Computed values

With r2SCAN on HSE06 geometries, we obtain for the point defect Al_Y in cubic yttrium oxide (charge +2, spin 1, on the Y site with 6 O at a mean 2.28 Å, about C2 symmetry, nucleus: Y with 6 O at 2.22 to 2.48 Å, 2.34 Å from the atom with the most spin, mean of 2 alike) (remark: the isotropic part lacks core polarization) a ⁸⁹Y isotropic hyperfine coupling constant of 2.73 MHz and a ⁸⁹Y uniaxial hyperfine constant (A∥ − a_iso)/2 of 0.13 MHz.
With r2SCAN on HSE06 geometries, we obtain for Y_Al-Y_Al in α-alumina (charge +2, spin 1, about C1 symmetry, nucleus: Y with 8 O at 2.07 to 2.99 Å, part of the defect, 4.27 Å from the atom with the most spin) (remark: the isotropic part lacks core polarization) a ⁸⁹Y isotropic hyperfine coupling constant of -10.1 MHz and a ⁸⁹Y uniaxial hyperfine constant (A∥ − a_iso)/2 of -2.22 MHz.